Simulation summary

bare Mo(110), surface Mo atom (bonded to 10 Mo, and to Hf and I of the adsorbate; level with the adsorbate-free surface's top heavy atom; one of 4 alike) beside intact adsorbed HfI4, coverage 0.89 per nm² / r2SCAN on r2SCAN+rVV10 geometries (remark: partly dissociated, with a bond stretched by over 18%) / ground-state Bader charge of Mo -0.05 e / Mo Bader charge (core-hole state, incl. hole charge) -0.51 e / difference between the highest and lowest initial-state Mo 3d5/2 shifts of like atoms 0.27 eV